Calculated properties

wurtzite AlN (space group P63mc), interstitial C, in its lowest form at each charge
functional: HSE06 hybrid DFT
remark: the spin is unsure; not checked against measurements
lowest eigenvalue of the elastic dipole tensor in charge state 0 (positive for lattice expansion): 14.7 eV
intermediate eigenvalue of the elastic dipole tensor in charge state 0 (positive for lattice expansion): 14.9 eV
elastic dipole tensor, max. principal value (q = 0, > 0 for expansion): 22.3 eV

amorphous Ga2O3, O atom (of those within 4 Å) whose 1s level changes most at an O vacancy (charge +2)
functional: r2SCAN ΔSCF
remark: not checked against measurements; a learned potential made the glass; some sites aren't minima in HSE06; some sites include a lasting rearrangement of the glass
O 1s XPS BE shift variability between sites (1 SD, n = 16): 0.25 eV

one P atom filling a single Ni vacancy 3.3 Å beneath the Ni/Si-terminated (010) facet of NiSi, unit cell with b < a < c
functional: RPBE on rescaled rev-vdW-DF2 geometries
remark: the same calculation in rev-vdW-DF2 missed its lab check on pure metals
reaction energy for substituting P for Ni, consuming PH₃(g) and releasing 3/2 H₂(g) and ferromagnetic Ni(s): 2.84 eV
solute segregation energy (zero at the corresponding site 5.0 Å deep, negative where this site is more stable): -0.15 eV

amorphous In-Zn oxide (In:Zn = 5:1), O atom (bonded to 1 In and 2 Zn; 1.65 Å from the defect) at interstitial H (charge +1; as a hydroxyl; nearest metals Zn at 2.2 Å, In at 2.5 Å, In at 2.5 Å, Zn at 2.7 Å and In at 2.8 Å)
functional: r2SCAN meta-GGA
remark: not checked against measurements; a learned potential made the glass; without the cell's charged background, about 0.2 eV higher per unit of positive charge; with the core hole its sign may differ
initial-state O 1s core-level binding energy shift relative to the O average in the defect-free film: -0.30 eV
initial-state contribution to the O 1s binding energy shift, referenced to the same atom with no defect present: 0.15 eV

gaseous Ni(C2H4)(CO)3, name: tricarbonyl(ethylene)nickel
functional: binary-encounter-Bethe (BEB) theory on Hartree-Fock orbitals with an ωB97M-V threshold
remark: not checked against measurements; its ionization threshold is unsure; Hartree-Fock's electronic state may differ from DFT's
total ionisation cross section σ_ion for 50 eV electrons: 12.7 Å²
total ionisation cross section σ_ion for 70 eV electrons: 14.6 Å²
total ionisation cross section σ_ion for 100 eV electrons: 15.2 Å²
total ionisation cross section σ_ion for 200 eV electrons: 13.6 Å²
total ionisation cross section σ_ion for 500 eV electrons: 8.88 Å²
total ionisation cross section σ_ion for 1000 eV electrons: 5.65 Å²

W(110) surface carrying 1.2 adsorbed chlorine atoms per nm², with no termination before adsorption, reaction Cl(g) → Cl(surface), 0.85 nm² surface cell
functional: r2SCAN+rVV10
remark: this method missed its lab check
integral reaction energy at this coverage, averaged from zero coverage: -4.40 eV

amorphous InGaZnO_x (In/Ga/Zn molar ratio 1/1/2), O atom (of a hydroxyl; neighbours Zn at 2.03 Å (which has 5 O), Zn at 2.07 Å (4 O), In at 2.48 Å (6 O); H at 0.970 Å; 0.97 Å from the defect) at interstitial H (charge -1; as a hydroxyl; nearest metals Zn at 2.4 Å, Zn at 2.5 Å, Zn at 2.6 Å, In at 2.8 Å and Zn at 3.1 Å)
functional: LAK on r2SCAN geometries
remark: such values missed their lab check; a learned potential made the glass; it may ionize in a larger cell; metals trap two of the electrons, and in HSE06 such forms are almost never as stable as charge +1
¹⁷O quadrupolar coupling constant C_Q: -6.70 MHz
quadrupole asymmetry parameter η: 0.32

the gas-phase reaction Hf(NHEt)(NMe2)3 → Hf(NH2)(NMe2)3 + C2H4
functional: ωB97M(2)//PBE0-D3(BJ)
remark: not checked against measurements
single-step enthalpy barrier at 298 K: 276.3 kJ/mol

Mo(C6H6)2 adsorbed on diamond(100)-(2×1), with one H on each dimer atom, coverage 0.99 per nm², intact
functional: r2SCAN+rVV10
shortest nonbonded H···H distance between adsorbate and surface: 2.21 Å

SiO₂(101) (α-cristobalite, OCH₃ coverage 4.9 nm⁻²), reaction aniline → C6H6N(CH3)* + H* (in which the surface's O-C bond parts, with what it took from the surface in brackets), lateral cell area 1.63 nm², under 10 Pa of gas
functional: transition-state theory on rev-vdW-DF2//r2SCAN+rVV10
remark: this method missed its lab check on sticking probabilities; a product has no bond to the surface, and might desorb; with estimated vibrations
log10(r_net / s⁻¹) per site at 150 °C, competing reactions neglected: -26.7
log10(r_net / s⁻¹) per site at 250 °C, competing reactions neglected: -22.0
log10(r_net / s⁻¹) per site at 350 °C, competing reactions neglected: -18.8
log10(r_net / s⁻¹) per site at 450 °C, competing reactions neglected: -16.5

Al₂O₃ on (0001) GaN, O atom (bonded to 3 Al at 1.74 to 1.88 Å; 2.7 Å from the defect's centre; 2.9 Å into the amorphous Al2O3 from the interface at the Ga face (0001) of GaN) at an O vacancy (charge 0; 4.8 Å into the amorphous Al2O3 from the interface at the Ga face (0001) of GaN) in a stack
functional: HSE06 ΔSCF
remark: atoms' shifts narrowly missed their lab check; one small model of the interface; the glass has partly ordered
O 1s chemical shift from the average binding energy in the bulk-like region of the amorphous Al₂O₃ in the absence of the defect: -0.92 eV

ligand-exchange pathway from TiCl₄ + SiH₂I₂ to TiCl₃I + SiH₂ClI in the gas phase
functional: ωB97M-V//ωB97X-D3(BJ)
Eckart-barrier tunneling enhancement factor at the highest saddle point at 100 °C: 1
Eckart-barrier tunneling enhancement factor at the highest saddle point at 200 °C: 1
Eckart-barrier tunneling enhancement factor at the highest saddle point at 300 °C: 1
Eckart-barrier tunneling enhancement factor at the highest saddle point at 400 °C: 1

gas-phase dissociative electron attachment e⁻ + Hnacnac → nacnac + H⁻, parent molecule: N,N'-dimethyl-2,4-pentanediimine (enamine), nacnac: the neutral radical of the N,N'-dimethyl-2,4-pentanediiminato ligand
functional: r2SCAN-D4//ωB97X-D3(BJ)
remark: not checked against measurements
0 K thermochemical threshold energy: 3.05 eV

diamond cubic Si (space group Fd-3m), C on Si's site next to interstitial F, charge 0, spin 1/2, about Cs symmetry, nucleus: F with 2 Si at 1.75 to 1.83 Å, part of the defect, 1.83 Å from the atom with the most spin
functional: PBEsol on HSE06 geometries
remark: this charge is never the stable one; probably depends on the cell's size
atomic spin population (Voronoi partitioning): 0.015 electrons

nonpolar Pbcn phase of Hf₀.₅Zr₀.₅O₂ with 12.5% cation-site Al and 6.25% anion-site F substitution, relaxed lattice parameters and positions (zero stress), one Hf₁₄Zr₁₄Al₄O₆₀F₄ SQS, no configurational averaging
functional: r2SCAN+rVV10
remark: not checked against measurements; a more distorted form of the stress-free polar phase is lower
total energy difference with respect to the polar Pca2_1 polymorph: -8.8 meV per formula unit

first transition state in the aqueous cleavage of the Ge-O bond of Ge(OH)3-OGe(OH)3 (a cluster model of GeO2) by HO2⁻ (keeping its O-O bond), 3 further explicit waters, etchant at 1 mol/L, associative path; at this point: Ge-O forms and H transfer
functional: B3LYP-D4/C-PCM
Ge(central)–O(leaving) bond length: 1.786 Å
imaginary frequency magnitude: 765 cm⁻¹
Ge···O distance for the bond being formed: 2.314 Å
angle between the forming bond and the leaving-group bond: 81 deg

second transition state in the aqueous oxidation of the Si-Sn bond of SiH2(OH)-SnH3 (a cluster model of SiGeSn) by H2O2, 3 further explicit waters, etchant at 1 mol/L, multistep oxidation; at this point: Sn-O forms, O-O breaks and H transfer
functional: ωB97M-V/SMD//B3LYP-D4
Wiberg bond order between the central Si and the leaving Sn: 0.17
IAO net charge q(Si) of the central atom: 1.28 e
partial charge on the leaving tin from intrinsic atomic orbital analysis: -0.07 e

the reaction NH2* → NH* + H* on Ni(111)
functional: r2SCAN+rVV10//rev-vdW-DF2
remark: the same calculation in rev-vdW-DF2 missed its lab check
barrier height from the adsorbed reactant to the transition state: 0.80 eV

the N-terminated rock-salt TiN(111) / bcc W(110) junction, listed from the bottom up, matched at 9:10 surface cells, strained by up to 0.9%, close-packed rows parallel
functional: LAK + Landauer transport
remark: the same calculation in r2SCAN missed its lab check on sharp joins of pure metals; an idealized interface
Sharvin-corrected specific resistance: 1.54 fΩ m²
mean electron reflectivity (incidence from the lower TiN): 71.2 %
average reflection probability R for electrons incident from the upper W side: 46.5 %
Landauer conductance per unit area: 0.3817 ×10¹⁵ S/m²

a free-standing (100) film of 6 cation layers cut from polar orthorhombic (Pca21) Hf0.5Zr0.5O2, polar axis c, Hf and Zr in alternate planes, with 2 × (O replaced by NH) on each face per 26 Å² cell
functional: one-shot HSE06 on r2SCAN+rVV10 orbitals and geometries
remark: this method missed its lab check; sensitive to the arrangement of H; the k-mesh can miss a band edge
ionisation potential from the bulk valence band maximum at the positively polarised face: 6.57 eV
depth of the bulk valence band maximum below the vacuum level of the negative polar face: 6.74 eV

reaction CHC* → CH* + C* on Si-terminated hexagonal MoSi2(10-11)
functional: RPBE//rev-vdW-DF2
barrier height from the adsorbed reactant to the transition state: 1.94 eV

aqueous-phase ligand exchange between [As(OH)₃] and H₃PO₄ yielding [As(H₂PO₄)(OH)₂] + H₂O, ligand, in any protonation state: phosphate
functional: ωB97M-V/SMD//B3LYP-D4 with 12 explicit outer waters
remark: not checked against measurements, and ωB97M-V/SMD's mean absolute error on binding constants is 1.8 log units; a structure keeps a stray imaginary mode
log10(K_eq) at T = 25 °C: -2.6
standard Gibbs free energy of reaction at 25 °C: 14.9 kJ/mol

one adsorbed iridium atom on the (100) surface of Ir
functional: RPBE
remark: the same calculation in r2SCAN+rVV10 missed its lab check on metal adatoms
adatom adsorption energy, E_ads = E(slab+atom) − E(slab) − E(atom): -5.837 eV

Si adatom on Si-terminated fluorite NiSi2(311), unreconstructed surface, lowest-energy termination
functional: r2SCAN + transition-state theory with r2SCAN vibrations
remark: this method missed its lab check on pure metals' adatoms; a lower path may exist; this ideal face wouldn't be stable in equilibrium
log10 of the defect diffusion coefficient along [01̄1] in cm²/s at 300 °C: -10.4

solid HfSn(OtBu)6, molecular crystal, space group P3, 3 formula units per primitive cell
functional: rev-vdW-DF2
ρ_calc: 1.604 g/cm3
lattice constant a: 16.893 Å
lattice constant c: 9.246 Å

an isolated pair of neutral He and Si atoms, lowest electronic state found, relative to the separate atoms
functional: scalar-relativistic ωB97M-V
remark: not checked against measurements
two-body interaction energy at 2 Å separation: 0.213 eV
two-body interaction energy at 2.2 Å separation: 0.095 eV
two-body interaction energy at 2.4 Å separation: 0.035 eV
two-body interaction energy at 2.6 Å separation: 0.006 eV

formation of MoBr₂* and NH₂* from Mo(NH₂)Br₂* on the Mo/N-terminated (001) facet of β-phase Mo₂N
functional: harmonic transition-state theory on r2SCAN+rVV10//rev-vdW-DF2
remark: the same calculation in rev-vdW-DF2 missed its lab check on barriers
200 °C forward rate constant, log10(k/s⁻¹): 6.4
300 °C forward rate constant, log10(k/s⁻¹): 7.6
400 °C forward rate constant, log10(k/s⁻¹): 8.4
log₁₀(k_−1/s⁻¹), reverse step, per site with θ = 1 for each reacting adsorbate, T = 300 °C: 8.6

monoclinic (P21/c) Hf0.5Zr0.5O2 with Ti on 6.25% of the cation sites, clamped to the polar phase's (111) plane at +3% biaxial strain, in its own lowest orientation, one quasi-random Hf15Zr15Ti2O64 cell
functional: DFT-LDA
remark: not checked against measurements
shortest pseudocubic lattice parameter: 4.909 Å
median of the three pseudocubic lattice parameters: 5.073 Å
pseudocubic long-axis length: 5.283 Å

thermal atomic layer deposition of CoAl from Co(CH₂CHCH₂)(CO)₃ followed by AlH(CH₃)₂ on the mixed Al/Co-terminated CoAl(110) surface, doses: 10 Pa for 2 s then 100 Pa for 10 s, with 5 s purges
functional: a mean-field microkinetic model on rev-vdW-DF2 (worse than guessing on published processes)
remark: this model missed its lab check; growth from the precursor alone may be false; the model has no sink for the precursor's carbon, so any that stays limits growth; no growth of CoAl, with solid C favoured; that may be false, as this functional puts deposition too far uphill; not yet steady
net Al growth per cycle at 100 °C: 0.00 atoms/nm²
net Co growth per cycle at 100 °C: 0.010 atoms/nm²

the gas-phase dissociative electron attachment e⁻ + H2S → SH⁻ + H
functional: r2SCAN-D4//ωB97X-D3(BJ)
remark: not checked against measurements
0 K thermochemical threshold energy: 1.56 eV

gas-phase reaction TeH(iBu) → Te + isobutane
functional: r2SCAN-D4//PBE0-D3(BJ)
remark: not checked against measurements; the products need a change of spin
single-step enthalpy barrier at 298 K: 152.9 kJ/mol

vacancy on an O site in a stack of m-HfO₂(001) with Ti₃AlC(001) electrodes on both sides, 2.0 Å from the outermost electrode layer at interface 2, site with 1 Al + 2 Hf nearest neighbours, areal density 7.5×10¹³ cm⁻²
functional: r2SCAN meta-GGA
remark: one site in one model
electrons donated by the defect to the electrode (Bader): 0.63
minimum Al–Hf separation across the vacancy: 3.17 Å